SiH2* ⟶ SiH* + H* at the Si-terminated (011) facet of PtSi (lattice constants b < a < c) / optB88-vdW//rev-vdW-DF2 (remark: the same calculation in rev-vdW-DF2 missed its lab check) / activation barrier from the adsorbed reactant: 0.68 eV
MoO(C6H6) adsorbed on Mo(110) already carrying 10.7 O adatoms per square nanometre, A = 1.12 nm² / rev-vdW-DF2 (remark: the layer rearranges into a higher form than its reference, and a lower one may exist; the layer has a lower arrangement that the search missed) / shortest bond from adsorbate Mo to surface Mo: 2.58 Å / shortest bond from adsorbate O to surface Mo: 2.06 Å / longest Mo-C bond length within the adsorbate: 2.39 Å / longest C-C bond length within the adsorbate: 1.43 Å / Mo-O bond length within the adsorbate: 2.05 Å
bare W(110), reaction AlMe2(OiPr) → AlC4H10O* + CH3* (AlMe2(OiPr) = isopropoxodimethylaluminium) at a full inhibitor layer of acetic acid (bound by AcOH → C2H3O2* + ½ H2; 7.4 per nm²), 1.48 nm² cell, gas at 10 Pa / transition-state theory on r2SCAN+rVV10 (remark: not checked against measurements; from a constrained structure, not a true saddle; with estimated vibrations) / log10 of the prefactor of the reaction from the adsorbed state in s⁻¹ (250 °C): 13.1 / log10 of the rate constant of the reaction from the adsorbed state in s⁻¹ (250 °C): -58.6
gaseous [Ge(OH)2]2 / PBE0-D3(BJ) / shortest Ge-O distance (centre to ligand): 1.786 Å / longest Ge-O distance (centre to ligand): 2.040 Å / intrinsic atomic orbital charge on the central Ge: 0.82 e / Bader charge on the central Ge: 1.33 e / distance between the two central atoms: 3.120 Å